Q: What does DFT-LDA give for polar orthorhombic (Pca21) HfO2 with Bi on 12.5% of the cation sites and compensating vacancies on 3.12% of the O sites (stress-free, one quasi-random Hf28Bi4O62 cell) (remark: not checked against measurements)?
A: The bulk modulus (Voigt–Reuss–Hill average) is 175 GPa and the G_VRH is 82 GPa.

Task: estimate the r2SCAN+rVV10 result for Dy-substituted m-phase Hf0.5Zr0.5O2 (P21/c) with a Dy cation fraction of 6.25% and a compensating O-vacancy fraction of 1.56% (σ = 0, single SQS configuration, Hf15Zr15Dy2O63) (remark: not checked against measurements).
Answer: bulk modulus (Voigt–Reuss–Hill average) 191 GPa and G_VRH 92 GPa

Q: What does r2SCAN meta-GGA give for polar orthorhombic (Pca21) HfO2 with Si on 6.25% of the cation sites and uncompensated vacancies on 1.56% of the O sites (stress-free, one quasi-random Hf30Si2O63 cell) (remark: not checked against measurements)?
A: The bulk modulus (Voigt–Reuss–Hill average) is 193 GPa and the G_VRH is 93 GPa.

Task: estimate the r2SCAN meta-GGA result for Sc-doped polar orthorhombic (Pca2_1) HfO2 with Sc on 6.25% of cation sites, compensating vacancies on 1.56% and uncompensated vacancies on 3.12% of the O sites (σ = 0, single SQS configuration, Hf30Sc2O61) (remark: not checked against measurements).
Answer: bulk modulus (Voigt–Reuss–Hill average) 210 GPa and G_VRH 106 GPa

Task: estimate the r2SCAN+rVV10 result for tetragonal (P42/nmc) HfO2 with Ca on 3.12% of the cation sites and Nb on 6.25% of the cation sites (stress-free, one quasi-random Hf29Nb2CaO64 cell) (remark: not checked against measurements; the tetragonal cell is distorted, and is tetragonal only on average).
Answer: bulk modulus (Voigt–Reuss–Hill average) 234 GPa and G_VRH 79 GPa

Q: What does DFT (PBEsol) give for Pca2₁ HfO2 with 9.38% Pb on cation sites, compensated by vacancies on 4.69% of O sites (σ = 0, single SQS configuration, Hf29Pb3O61) (remark: not checked against measurements)?
A: The bulk modulus (Voigt–Reuss–Hill average) is 159 GPa and the G_VRH is 87 GPa.

Q: What does r2SCAN+rVV10 give for P42/nmc tetragonal ZrO2 containing 12.5% yttrium and 6.25% molybdenum on the metal sites (σ = 0, single SQS configuration, Zr26Y4Mo2O64) (remark: not checked against measurements; the tetragonal cell is distorted, and is tetragonal only on average)?
A: The bulk modulus (Voigt–Reuss–Hill average) is 178 GPa and the G_VRH is 64 GPa.

Q: What does r2SCAN+rVV10 give for tetragonal (P42/nmc) Hf0.25Zr0.75O2 with Ca on 3.12% of the cation sites and compensating vacancies on 1.56% of the O sites (stress-free, one quasi-random Zr24Hf7CaO63 cell) (remark: not checked against measurements)?
A: The bulk modulus (Voigt–Reuss–Hill average) is 190 GPa and the G_VRH is 73 GPa.